## Ba4Cu2Sb3P (Cm)
LDA results
DOS near E_F (about ±0.2 eV): 0.540 states/eV per atom